crystal & symmetry & case & method & remark & mean electron effective mass [m_e] \\
\hline
KAu3S2 & C2/m & +2.25% uniaxial strain along [001] & DFT-PBE & - & 0.37 \\
BiAsSe2Te & - & sheet & PW91 & - & 0.09 \\
Al2Zr2O7 & C2/m & at 12 GPa & DFT-PBEsol & - & 0.63 \\
Al3PAs2 & Imm2 & - & TPSS & doubtful & 0.31 \\